{"formula": "Heusler Ir₂MnAl", "sg": "Fm-3m", "xc": "r²SCAN", "average volume per atom [Å^3/atom]": 13.7}
{"formula": "Ca₂InS₂I₃", "sg": "C2/m", "xc": "r2SCAN+rVV10", "ρ [g/cm3]": 3.88, "cohesion energy [eV per atom]": 3.75}
{"formula": "LaBiI₂Cl", "sg": "P-3m1", "xc": "r²SCAN", "formation energy from the elements [eV per atom]": -1.55}
{"formula": "LaH₃", "sg": "P6₃cm", "case": "temperature: 300, bands: hse06, carriers: holes, doping: 19", "xc": "strained cells' stresses (r2SCAN)", "longitudinal modulus CL as entered in AMSET [GPa]": 114}
{"formula": "AgBiSBr₂", "sg": "Cmcm", "xc": "optB86b-vdW", "net magnetization [μB per atom]": 0.00}
{"formula": "Ca7GeN6", "sg": "Pbcn", "xc": "r²SCAN", "net magnetization [μB per atom]": 0.00}
{"formula": "LiCa2AgP2", "sg": "Pnma", "xc": "HSE", "calculated direct band gap [eV]": 1.36}
{"formula": "NbP", "sg": "I4₁md", "xc": "r2SCAN+rVV10", "ρ [g/cm3]": 6.48, "formation energy with respect to competing phases [meV per atom]": -166, "cohesion energy [eV per atom]": 6.29, "D(EF) [per eV per atom]": 0.05, "expt.": "density 6.5 g/cm³ (tetragonal, 298 K)"}